{"compound": "monoclinic YLu₃Sb₂S₂", "space_group": "Cm, monoclinic", "method": "optPBE-vdW", "density of states N(E) averaged over approximately EF ± 0.2 eV [states/eV per atom]": 0.386}
{"compound": "YNiHgGe2", "space_group": "I-4m2", "system": "+2.25% biaxial strain in the (001) plane, other dimensions held", "method": "r2SCAN+rVV10", "density of states N(E) averaged over approximately EF ± 0.2 eV [states/eV per atom]": 0.260, "energy relative to the unstrained structure [meV/atom]": 12.36, "mean in-plane normal stress in the tension-positive convention [GPa]": 4.473}
{"compound": "omega-niobium", "system": "uniaxially strained by +3% along [11̄00], zero transverse strain", "method": "HSEsol", "density of states N(E) averaged over approximately EF ± 0.2 eV [states/eV per atom]": 0.843, "average electron speed at the Fermi level [10⁵ m/s]": 5.461, "energy relative to the unstrained structure [meV/atom]": 13.61, "uniaxial tensile stress (negative in compression) [GPa]": 7.987}
{"compound": "Sc2IrNi3", "space_group": "R-3m", "method": "rSCAN", "density of states N(E) averaged over approximately EF ± 0.2 eV [states/eV per atom]": 0.912}
{"compound": "VMoSi4", "space_group": "C2/m", "system": "on the lattice of TaMoSi4", "method": "WC", "density of states N(E) averaged over approximately EF ± 0.2 eV [states/eV per atom]": 0.384}
{"compound": "MoCu2Al", "space_group": "P4mm", "method": "LDA", "density of states N(E) averaged over approximately EF ± 0.2 eV [states/eV per atom]": 0.383, "average electron speed at the Fermi level [10⁵ m/s]": 5.345}
{"compound": "tetragonal Ta₄Cr₃", "space_group": "I4/mmm, tetragonal", "method": "r²SCAN", "density of states N(E) averaged over approximately EF ± 0.2 eV [states/eV per atom]": 1.169, "arithmetic mean of the Voigt and Reuss shear moduli [GPa]": 41.75, "E_VRH [GPa]": 118.0, "C11 [GPa]": 344.3, "C12 [GPa]": 168.2, "C13 [GPa]": 163.0}
{"compound": "zinc blende nickel mononitride", "system": "using the MnN cell parameters", "method": "LDA (VWN)", "density of states N(E) averaged over approximately EF ± 0.2 eV [states/eV per atom]": 0.861, "average electron speed at the Fermi level [10⁵ m/s]": 5.013, "largest single-site spin moment (m_max) [μ_B]": 0.000}
{"compound": "orthorhombic EuPd₂Pt₂Ag", "space_group": "Imm2, orthorhombic", "method": "MS-B86bl", "density of states N(E) averaged over approximately EF ± 0.2 eV [states/eV per atom]": 1.839, "electron spin polarization in an energy window around EF [%]": 62.99, "largest single-site spin moment (m_max) [μ_B]": 6.405}
{"compound": "SrLaAg2Ga2", "space_group": "P-3m1", "system": "+2.4% uniaxial strain along [11-20]", "method": "r2SCAN+D3(BJ)-ATM", "density of states N(E) averaged over approximately EF ± 0.2 eV [states/eV per atom]": 0.804, "uniaxial tensile stress (negative in compression) [GPa]": 1.094}
{"compound": "trigonal ordered Ba₀.₅Ca₀.₅ZnAg", "space_group": "P3̄m1, trigonal", "method": "r2SCAN+SOC", "density of states N(E) averaged over approximately EF ± 0.2 eV [states/eV per atom]": 0.601}
{"compound": "tetragonal Au₂AgZn", "space_group": "P4/mmm, tetragonal", "system": "under 6 GPa pressure", "method": "SOGGA", "density of states N(E) averaged over approximately EF ± 0.2 eV [states/eV per atom]": 0.282, "average electron speed at the Fermi level [10⁵ m/s]": 9.871}
{"compound": "hexagonal silver copper sulfide", "space_group": "P6₃/mmc, hexagonal", "method": "r²SCAN", "density of states N(E) averaged over approximately EF ± 0.2 eV [states/eV per atom]": 0.041}
{"compound": "tetragonal Cd₂NF", "space_group": "I4₁/amd, tetragonal", "method": "LDA", "density of states N(E) averaged over approximately EF ± 0.2 eV [states/eV per atom]": 0.105}
{"compound": "tetragonal Ti₃RhZn₂", "space_group": "P4mm, tetragonal", "method": "WC", "density of states N(E) averaged over approximately EF ± 0.2 eV [states/eV per atom]": 0.698}
{"compound": "tetragonal Hf₂Ge", "space_group": "I4/mcm, tetragonal", "system": "-2% equibiaxial strain in (001)", "method": "HSE06", "density of states N(E) averaged over approximately EF ± 0.2 eV [states/eV per atom]": 0.337, "mean in-plane normal stress in the tension-positive convention [GPa]": -5.505}
{"compound": "hexagonal ordered Ti₂CS₀.₅Se₀.₅", "space_group": "P6̄m2, hexagonal", "method": "HSE06", "density of states N(E) averaged over approximately EF ± 0.2 eV [states/eV per atom]": 0.218, "arithmetic mean of the Voigt and Reuss shear moduli [GPa]": 135.8, "E_VRH [GPa]": 329.0, "C11 [GPa]": 344.5, "C12 [GPa]": 115.2, "C13 [GPa]": 102.9}
{"compound": "tetragonal VTi₂W₃", "space_group": "P4/mmm, tetragonal", "method": "AM05", "density of states N(E) averaged over approximately EF ± 0.2 eV [states/eV per atom]": 1.381}
{"compound": "tetragonal V₂RhSi₂", "space_group": "P4/mbm, tetragonal", "system": "using the Ti₂RhSi₂ cell parameters", "method": "WC", "density of states N(E) averaged over approximately EF ± 0.2 eV [states/eV per atom]": 0.816, "electron spin polarization in an energy window around EF [%]": 34.48, "largest single-site spin moment (m_max) [μ_B]": 1.129}
{"compound": "orthorhombic ordered GaP₀.₂₅Sb₀.₇₅", "space_group": "Cmmm, orthorhombic", "method": "LDA", "density of states N(E) averaged over approximately EF ± 0.2 eV [states/eV per atom]": 0.491}
{"compound": "cubic MgY₃N", "space_group": "Pm3̄m, cubic", "system": "+3% equibiaxial strain in (001)", "method": "optB86b-vdW", "remark": "doubtful: the average over energy may be far from the value at the Fermi level itself, and can even change the other way", "density of states N(E) averaged over approximately EF ± 0.2 eV [states/eV per atom]": 0.940}
{"compound": "tetragonal Sc₃ZnAl₂", "space_group": "P4/mmm, tetragonal", "system": "+3% equibiaxial strain in (110)", "method": "SCAN+rVV10", "density of states N(E) averaged over approximately EF ± 0.2 eV [states/eV per atom]": 0.527, "energy relative to the unstrained structure [meV/atom]": 15.70, "mean in-plane normal stress in the tension-positive convention [GPa]": 4.954}
{"compound": "monoclinic W₂Ru₂CN", "space_group": "Pm, monoclinic", "method": "PBEsol", "density of states N(E) averaged over approximately EF ± 0.2 eV [states/eV per atom]": 0.493, "arithmetic mean of the Voigt and Reuss shear moduli [GPa]": 132.6, "E_VRH [GPa]": 349.1, "free-carrier plasma energy averaged over all directions [eV]": 3.066, "directionally averaged resistivity–mean free path product [10⁻¹⁶ Ω m²]": 18.90, "VRH Poisson's ratio": 0.316}
{"compound": "LiPtAl2", "space_group": "Fm-3m", "method": "r2SCAN+rVV10", "density of states N(E) averaged over approximately EF ± 0.2 eV [states/eV per atom]": 0.230, "average electron speed at the Fermi level [10⁵ m/s]": 10.39}